Crystal & Space group & System & Method & Result \\
\hline
Cr1 Li1 O6 Te2 & P3 & - & r2SCAN+U & computed minimum direct band gap 3.12 eV; computed band gap in the presence of spin-orbit coupling 2.95 eV \\
(100) Ag1 Cu1 Li3 Na1 Sb2 surface & Pmm2 & - & r2SCAN+rVV10 & E$_{surf}$ 0.60 J/m² \\
LiHfO(AsO4) & Pnma & (001) surface & r2SCAN & E$_{surf}$ 0.84 J/m² \\
BaNd2MnO5 & I4/mcm & - & r2SCAN+U & modulus of rigidity (G) 59 GPa; elastic modulus 152 GPa \\